formula	case	method	remark	activation energy of non-dissociative desorption at 400 °C (Arrhenius) [eV]	log10 of the molecular desorption rate constant in s⁻¹ at 250 °C	log10 of the molecular desorption rate constant in s⁻¹ at 400 °C	log10 of the molecular desorption rate constant in s⁻¹ at 550 °C
clean tungsten (110) surface	MoF6 adsorbed on a full inhibitor layer of trimethoxy(propyl)silane (bound by Si(nPr)(OMe)3 → SiC5H13O2* + CH2O* + ½ H2; 2.0 per nm²), less one molecule per cell,, 1.48 nm² of surface per supercell	transition-state theory on rev-vdW-DF2//r2SCAN+rVV10	not checked against measurements; the reference layer relaxed to a lower form; with estimated vibrations	3.14	-13.8	-7.0	-2.7